First-principles data

A surface Hf atom (bonded to 6 O, and to O of the adsorbate; 1.7 Å below the adsorbate-free surface's top heavy atom) beside the adsorbed product of the step O-HfCl3* + H2O → O-HfCl2(OH)* + HCl (earlier: HfCl4 binds at O-H and loses Cl as HCl) on hydroxylated monoclinic HfO2(-111), with 2.3 terminal OH and 2.3 bridging OH per nm² (coverage 0.76 per nm²) was studied in PBEsol ΔSCF on r²SCAN+rVV10 geometries (remark: its lab check passed, but had no case like this; the product may have lower forms; less sure for a transition metal in a compound), where its Hf 4f7/2 binding energy shift relative to the substrate peak equals 0.07 eV.